formula & space group & case & theory & result \\
\hline
Fe3CoNi8 & Pmmm & - & PET-OMat-S (machine-learned potential) & formation energy -0.08 eV/atom \\
Be4La2YScO10 & P1 & -3% uniaxial strain along [001], other dimensions held & PET-OMat-S (machine-learned potential) & strain energy 4.957 meV atom⁻¹; uniaxial stress (tension positive) -4.704 GPa \\